Computed values

HfNb3O8 (R-3m, #166) (+1% biaxial strain in the (0001) plane) was studied in PET-OMAD-S (machine-learned potential), where its strain-induced change in total energy equals 2.035 meV atom⁻¹ and its average in-plane normal stress (+ tensile, − compressive) equals 3.111 GPa. Within MACE-MPA-0 (machine-learned potential), SrPbHf2O6 (Imm2, #44) (+1.5% biaxial strain in the (100) plane) is found to have a strain-induced change in total energy of 6.040 meV atom⁻¹ and an average in-plane normal stress (+ tensile, − compressive) of 4.451 GPa. Within MACE-MPA-0+D3(BJ) (machine-learned potential), Ge4RuP4 (P1, #1) (-0.75% uniaxial strain along [100]) is found to have a strain-induced change in total energy of 0.285 meV atom⁻¹ and a uniaxial stress (tension positive) of -0.667 GPa. Ni3GeSi2 (Pmm2, #25) (+6.75% shear strain between [001] and [100]) was studied in PET-OMat-S (machine-learned potential) (remark: doubtful), where its strain-induced change in total energy equals 16.59 meV atom⁻¹ and its σ_shear equals 6.580 GPa. Within PBEsol, Y3ScO6 (R3, #146) (-1.6% uniaxial strain along [0001]) is found to have a strain-induced change in total energy of 1.539 meV atom⁻¹ and a uniaxial stress (tension positive) of -2.268 GPa. Sc5Cu4Al (P4/mmm, #123) (+1.5% uniaxial strain along [100]) was studied in PET-OMat-S (machine-learned potential), where its strain-induced change in total energy equals 0.729 meV atom⁻¹ and its uniaxial stress (tension positive) equals 0.897 GPa. Within PBEsol, 3R-ScCuO2 (+4.5% biaxial strain in the (0001) plane, other dimensions held) is found to have a strain-induced change in total energy of 39.64 meV atom⁻¹ and an average in-plane normal stress (+ tensile, − compressive) of 10.87 GPa. Within MACE-MPA-0 (machine-learned potential), SrHOCl (P63mc) (+2.25% biaxial strain in the (11-20) plane) is found to have a strain-induced change in total energy of 3.497 meV atom⁻¹ and an average in-plane normal stress (+ tensile, − compressive) of 1.247 GPa. Ti3Pd2PtGe2Si (Amm2, #38) (+1% uniaxial strain along [001]) was studied in PET-OMat-S (machine-learned potential), where its strain-induced change in total energy equals 0.711 meV atom⁻¹ and its uniaxial stress (tension positive) equals 1.504 GPa. tetragonal Mo2B (-1.5% biaxial strain in the (100) plane) was studied in MACE-MPA-0 (machine-learned potential), where its strain-induced change in total energy equals 8.932 meV atom⁻¹ and its average in-plane normal stress (+ tensile, − compressive) equals -8.218 GPa. A sheet of Ge2Bi2Se5 (-0.5% biaxial strain in its plane) was studied in PBEsol, where its strain-induced change in total energy equals 0.521 meV atom⁻¹ and its mean in-plane 2D stress (positive = tensile) equals -0.811 N/m. epsilon-TeI4 (-1.2% biaxial strain in the (001) plane) was studied in HSE06+D3, where its strain-induced change in total energy equals 0.573 meV atom⁻¹ and its average in-plane normal stress (+ tensile, − compressive) equals -0.164 GPa. Within MACE-MPA-0 (machine-learned potential), B19 VPt (Pmma, #51) (+3.6% uniaxial strain along [100], other dimensions held) is found to have a strain-induced change in total energy of 20.12 meV atom⁻¹ and a uniaxial stress (tension positive) of 11.84 GPa. eta-UO3 (+1.8% shear strain between [100] and [010]) was studied in LDA+U, where its strain-induced change in total energy equals 1.319 meV atom⁻¹ and its σ_shear equals 1.792 GPa. layered perovskite Sr2Nb2O7 (Cmc21, #36) (-1.6% uniaxial strain along [001]) was studied in PBEsol, where its strain-induced change in total energy equals 1.938 meV atom⁻¹ and its uniaxial stress (tension positive) equals -2.682 GPa. Within PET-OMat-S+D3(BJ) (machine-learned potential), TiNBr (R-3m, #166) (+1.5% biaxial strain in the (0001) plane) is found to have a strain-induced change in total energy of 4.455 meV atom⁻¹ and an average in-plane normal stress (+ tensile, − compressive) of 2.884 GPa.